DFT (PBEsol) gives tetragonal Co3AuN (P-4m2) (remark: not the ground state) a formation energy of 0.01 eV/atom.
rMS-RPBEl gives tetragonal Nb3W2 (I4/mmm) a density of states within about 0.2 eV of the Fermi level of 0.807 states/eV per atom.